Crystal, System, Functional, Remark, Result
α-cristobalite SiO₂(101) surface with 4.9 single silanol groups per nm², "band of the antisymmetric Mo-Cl stretch of Cl bonded to Mo (one mode per cell) at the reacting site after the step O-MoCl4* + AlMe3 → O-MoMeCl3* + AlMe2Cl (earlier: MoCl5 binds at O-H and loses Cl as HCl), 1.6 nm² cell", rev-vdW-DF2, "such values missed their lab check in r2SCAN+rVV10; the product may have lower forms; less sure, as it couples to atoms that were held", ν̃_harm 372 cm-1
amorphous HfO₂ surface with F at an areal density of 6.7 atoms/nm², "F atom (in ClF; bonded to Cl, and to Hf of the surface) of reacted ClF3 (split into ClF2 (on Hf) and F (on Hf)), coverage 0.84 per nm²", r2SCAN on r2SCAN+rVV10 geometries, "one small patch, and a learned potential made the glass; the surface is metastable, as it has a lower form; other products may be lower; less sure, as electrons probably drifted into a level that the hole pulls down", "F Bader charge (core-hole state, incl. hole charge) 0.06 e; ΔN_Bader of the adsorbate (core-hole state minus ground state, overestimates charge transfer) 0.22"
wurtzite aluminum nitride, "C substitutional on N, charge +4, Cs symmetry", DFT (r2SCAN), -, d(C–N) at the defect 1.295 Å; total spin magnetic moment 1 μB